Simulation summary

Calculations on Ag3SiTe4 in Pmn2_1 with r²SCAN+SOC (remark: doubtful: it includes the strain energy of another functional's geometry) yield an enthalpy of formation of -0.09 eV atom⁻¹.
With PET-OMat-S (machine-learned potential), we obtain for Yb2Ni4SnPb in P4/mmm an enthalpy of formation of -0.26 eV atom⁻¹.